DFT results

indium gallium nitride (InGa$_{3}$N$_{4}$) (No. 8), -0.5% equibiaxial strain in (100) by PBE -> volume 12.7 Å³ per atom